Simulation summary

GGA-PBEsol gives a neutral Nb-on-Ta antisite (site 2 of 3) in Ta6NbWC8 [Immm] (32-atom cell) a D(E) averaged from about 0.4 eV below to about 0.4 eV above EF of 0.340 states/eV per atom.

N12 predicts that Cd₃Zn₂S₃Te₂ [I4̄m2] (remark: doubtful) has a hole effective mass mh* harmonically averaged over directions of 0.267 mₑ.